Calculated properties

## NiSi in Pnma, N off-centre on a vacant Ni site, MnP type structure, 96-site supercell
r2SCAN meta-GGA results
intermediate eigenvalue of the elastic dipole tensor: -0.2 eV
largest eigenvalue of the elastic dipole tensor: 9.9 eV